Sc₂MnFeCGe₂(010) slab (space group Cm, no. 8), 5.5 Å thick film by BLYP → net spin moment 0.37 μB/atom
RuCo₂PtAl₄(112̄0) slab (space group R3̄m, no. 166), 4.1 Å thick film by GGA-PBEsol → net spin moment 0.19 μB/atom
silver nickelate(001) slab (space group C2/c, no. 15), 7.4 Å thick film by GGA-PBEsol → net spin moment 0.24 μB/atom
LiBa2RuO6 (space group Fm-3m), (110) surface, 8.5 Å film by r2SCAN+D3(BJ)-ATM → net spin moment 0.10 μB/atom